Simulation summary

Calculations on a near-interface carbon interstitial in SiO2/4H-SiC(11-20) (0.9 Å into the amorphous SiO2 from interface 1, bonded to 1 C + 1 O at charge +2, bonded to 1 O at charge -2) with HISS (remark: one site in one model; a metastable level in HSE06; includes a wider rearrangement of the stack; the defect moves or rebonds away from this site; the same calculation in HSE06 missed its lab check) yield an Et − Ev (+1/0), 4H-SiC of 0.04 eV.